First-principles data

crystal, case, method, remark, (+4/+3) charge transition level above the VBM of amorphous HfO₂ [eV], (+3/+2) charge transition level above the VBM of amorphous HfO₂ [eV]
an O vacancy with added 2 H near the interface of amorphous HfO2 on amorphous SiO2, 1.2 Å into the amorphous HfO2 from interface 1, HISS, one site in one model; a metastable level in HSE06; the passivant doesn't stay bonded at the defect; the same calculation in HSE06 missed its lab check, 4.63, 2.01